DFT results

La5C2Br9 (space group P-1) was studied in r²SCAN (remark: with most of the surface rearranged), where its equilibrium crystal shape (ECS) elongation equals 1.16, its flatness of the Wulff polyhedron equals 1.24, its percentage of total facet area from the dominant form in the equilibrium morphology equals 28 %, its average surface energy of the equilibrium crystal shape equals 0.274 J/m2, its formation energy of a 5 nm nanoparticle equals -1.867 eV atom⁻¹ and its sphericity of the equilibrium crystal shape equals 0.90.
Zr4Si3Sb5 (space group P-4m2) was studied in r²SCAN, where its equilibrium crystal shape (ECS) elongation equals 1, its flatness of the Wulff polyhedron equals 1.33, its percentage of total facet area from the dominant form in the equilibrium morphology equals 32.1 %, its average surface energy of the equilibrium crystal shape equals 1.06 J/m2, its formation energy of a 5 nm nanoparticle equals -0.441 eV atom⁻¹ and its sphericity of the equilibrium crystal shape equals 0.93.
Hf2FeSi2 (space group C2/m) was studied in r²SCAN+rVV10, where its equilibrium crystal shape (ECS) elongation equals 1.02, its flatness of the Wulff polyhedron equals 1.08, its percentage of total facet area from the dominant form in the equilibrium morphology equals 16 %, its average surface energy of the equilibrium crystal shape equals 2.413 J/m2, its formation energy of a 5 nm nanoparticle equals -0.473 eV atom⁻¹ and its sphericity of the equilibrium crystal shape equals 0.96.
ZrFeP (space group Pnma) was studied in r²SCAN, where its equilibrium crystal shape (ECS) elongation equals 1.03, its flatness of the Wulff polyhedron equals 1.01, its percentage of total facet area from the dominant form in the equilibrium morphology equals 36.7 %, its average surface energy of the equilibrium crystal shape equals 1.77 J/m2, its formation energy of a 5 nm nanoparticle equals -0.808 eV atom⁻¹ and its sphericity of the equilibrium crystal shape equals 0.93.
Within r²SCAN+U, Ca2Ni3O8 (space group C2/m) is found to have an equilibrium crystal shape (ECS) elongation of 1.26, a flatness of the Wulff polyhedron of 1.17, a percentage of total facet area from the dominant form in the equilibrium morphology of 46 %, an average surface energy of the equilibrium crystal shape of 1.31 J/m2, a formation energy of a 5 nm nanoparticle of -1.470 eV atom⁻¹ and a sphericity of the equilibrium crystal shape of 0.90.
Within r²SCAN, Hf4ON (space group P21/c) is found to have an equilibrium crystal shape (ECS) elongation of 1.07, a flatness of the Wulff polyhedron of 1.1, an average surface energy of the equilibrium crystal shape of 2.02 J/m2, a formation energy of a 5 nm nanoparticle of -1.370 eV atom⁻¹ and a sphericity of the equilibrium crystal shape of 0.94.
Ag2HgSiTe4 (space group I-42m) was studied in r²SCAN+rVV10, where its equilibrium crystal shape (ECS) elongation equals 1, its flatness of the Wulff polyhedron equals 1.14, its percentage of total facet area from the dominant form in the equilibrium morphology equals 55 %, its average surface energy of the equilibrium crystal shape equals 0.37 J/m2, its formation energy of a 5 nm nanoparticle equals -0.005 eV atom⁻¹ and its sphericity of the equilibrium crystal shape equals 0.93.
Within r²SCAN+rVV10, dihafnium nitride (space group P42/mnm) is found to have an equilibrium crystal shape (ECS) elongation of 1.05, a flatness of the Wulff polyhedron of 1, a percentage of total facet area from the dominant form in the equilibrium morphology of 47 %, an average surface energy of the equilibrium crystal shape of 2.50 J/m2, a formation energy of a 5 nm nanoparticle of -1.104 eV atom⁻¹ and a sphericity of the equilibrium crystal shape of 0.95.